Computed values

At the PBEsol level, PdPt₃Te₄ (C2/m, #12) shows a volume of 21.3 Å³/atom.